Computed values

compound, symmetry, case, method, remark, result
amorphous In-Ga-Zn oxide (In:Ga:Zn = 3:2:1), -, "Zn atom (bonded to 4 O; 3.92 Å from the defect) at an O vacancy (charge +2; the missing O was bonded to 4 In; nearest metals In at 2.4 Å, In at 2.6 Å, In at 2.6 Å, In at 2.7 Å and Ga at 3.8 Å)", r²SCAN, such values missed their lab check; a learned potential made the glass, nuclear quadrupole coupling constant C_Q of ⁶⁷Zn 17.3 MHz; asymmetry ηQ of the quadrupole coupling tensor 0.60
TaNi2Te3, P21/m, "crystal structure from r2SCAN, cell edges b, a, c in order of increasing length", HSE06 + Boltzmann transport with a constant relaxation time, "the same calculation in r2SCAN missed its lab check on Hall coefficients for a constant mean free path; without dispersion, so weakly bound layers or chains may lie too far apart; the mean Hall coefficient's sign depends on the scattering that is assumed; so anisotropic that a polycrystal's value can lie far from the mean; numerically unsure, as it hardly conducts in one direction", "low-field ordinary Hall constant at 295 K, averaged over field directions (positive if hole-like) 5.49 ×10⁻¹⁰ m³/C"